Calculated properties

C12H10Cl2CdN2O4 (P-1) by rVV10 -> arithmetic mean of the Voigt and Reuss shear moduli 7.07 GPa, polycrystalline Young's modulus (Hill) 18.96 GPa, VRH Poisson's ratio 0.340
Nb4S6TeSe (Pm) by PET-MAD-S 1.6 (machine-learned potential) (remark: doubtful: it includes the strain energy of another functional's geometry) -> E<sub>form</sub> -1.10 eV per atom
ordered Sc<sub>3</sub>As<sub>2</sub>Te<sub>0.5</sub>S<sub>0.5</sub> (C2/m) by r2SCAN+D3(BJ)-ATM -> electronic density of states near the Fermi level (within about 0.4 eV) 0.340 states/eV per atom
Cs3 F1 O4 S1 (P-43m) by SevenNet-l3i5 (machine-learned potential) -> cell volume per atom 24.2 Å^3/atom
Hf1 Se8 W2 (P-3m1) by PET-OMAD-S+D3(BJ) (machine-learned potential) -> lowest zone-center optical phonon frequency (negative if imaginary) 13.60 cm-1
B2 Co2 Mg1 (I4/mmm) by DFT-r2SCAN -> c<sub>33</sub> 316.9 GPa, c<sub>44</sub> 115.2 GPa, VRH Poisson's ratio 0.247, aggregate compressional wave velocity V<sub>P</sub> 7.864 km s⁻¹, transverse acoustic velocity v<sub>T</sub> in polycrystalline form 4.559 km s⁻¹, Debye temperature from elastic constants 708.0 K
Mn2Ag (I4/mmm) by r2SCAN+rVV10 (remark: not the ground state; doubtful: it includes the strain energy of another functional's geometry) -> E<sub>form</sub> 0.13 eV per atom
ordered HgGe<sub>0.5</sub>Si<sub>0.5</sub>P<sub>2</sub> (I-4) by PET-OMat-S (machine-learned potential) -> cell volume per atom 22.4 Å^3/atom
Ag3 Ba2 Ga3 Sr1 Y3 (Imm2) by BLYP -> electronic density of states near the Fermi level (within about 0.4 eV) 0.717 states/eV per atom
Cd3 Ni4 Ti1 (I4/mmm) by DFT-PBEsol -> E<sub>form</sub> -0.10 eV per atom
In4GaP4Bi (R3m) by PET-MAD-S 1.6 (machine-learned potential) -> cell volume per atom 26.7 Å^3/atom
Cu3 Nb1 (Pm-3m) by MACE-MPA-0 (machine-learned potential) -> cell volume per atom 14.4 Å^3/atom
Cr1 O8 Rb1 S2 (P-3) by OFR2 -> largest single-site spin moment (m<sub>max</sub>) 2.786 Bohr magnetons
Ru1 Ti3 (Pm-3n) by PET-MAD-S 1.6 (machine-learned potential) (remark: doubtful: the cell is unstable against strain in DFT) -> arithmetic mean of the Voigt and Reuss shear moduli 6.62 GPa, polycrystalline Young's modulus (Hill) 19.55 GPa, c<sub>11</sub> 168.1 GPa, c<sub>12</sub> 126.6 GPa, c<sub>44</sub> 2.29 GPa, VRH Poisson's ratio 0.477
ordered ReSnS<sub>3.5</sub>Se<sub>0.5</sub> (P3m1) by r2SCAN+rVV10 -> E<sub>form</sub> -0.39 eV per atom
LaFeO<sub>3</sub> (lanthanum ferrite) (Imma) by ωB97X -> total magnetic moment per atom 0.00 Bohr magnetons per atom; vs measured: LaFeO3 (orthorhombic perovskite, Pnma): saturation moment per atom = 0.0088 μB (single crystal, in a saturating field, weak ferromagnetic moment of canted antiferromagnet)